We ran r2SCAN on orthorhombic MnFe$_{2}$Sn$_{3}$ in Cmmm and found that its net magnetic moment μ is 1.27 μ_B/atom.
When aragonite CaCO3 in Pnma is calculated with r2SCAN, the net magnetic moment μ is 0.00 μ_B/atom.
When tetragonal CuZn$_{2}$GaTe$_{4}$ in I$\bar{4}$2m is calculated with HSE06+D3, the net magnetic moment μ is 0.00 μ_B/atom.
When tetragonal CuMgInTe$_{3}$ in I$\bar{4}$2d is calculated with r2SCAN, the net magnetic moment μ is 0.00 μ_B/atom.
When anti-Th3P4-type Nd$_{4}$Sb$_{3}$ is calculated with r2SCAN+rVV10 (remark: 4f moments left out), the net magnetic moment μ is 0.00 μ_B/atom.
We ran r2SCAN+D4 on ScBr in R-3m (remark: the magnetic order is undecided) and found that its net magnetic moment μ is 0.42 μ_B/atom.
We ran r2SCAN on orthorhombic Tl$_{2}$Cu$_{2}$SnTe$_{4}$ in Ibam and found that its net magnetic moment μ is 0.00 μ_B/atom.
When HgZn2S3 in Cc is calculated with r2SCAN, the net magnetic moment μ is 0.00 μ_B/atom.
We ran r2SCAN+D4 on triclinic GaSe$_{2}$ in P$\bar{1}$ and found that its net magnetic moment μ is 0.00 μ_B/atom.
When Ba3Fe2O6 in I4/mmm is calculated with r2SCAN+U, the net magnetic moment μ is 0.00 μ_B/atom.
When tetragonal La$_{2}$HgS$_{4}$ in I$\bar{4}$2d is calculated with r2SCAN, the net magnetic moment μ is 0.00 μ_B/atom.
When SmZnSb2 in C2221 is calculated with r2SCAN (remark: 4f moments left out), the net magnetic moment μ is 0.00 μ_B/atom.
We ran HSE06 on tetragonal TiGe$_{2}$O$_{6}$ in P4$_{2}$/mnm and found that its net magnetic moment μ is 0.00 μ_B/atom.
When Ta3C in R-3m is calculated with r2SCAN, the net magnetic moment μ is 0.00 μ_B/atom.
When tetragonal Zr$_{5}$AlSn$_{2}$ in I4/mcm is calculated with PBEsol, the net magnetic moment μ is 0.00 μ_B/atom.
When orthorhombic Ce$_{2}$ZnAs$_{4}$ in Cmm2 is calculated with r2SCAN+rVV10 (remark: the magnetic order is undecided), the net magnetic moment μ is 0.00 μ_B/atom.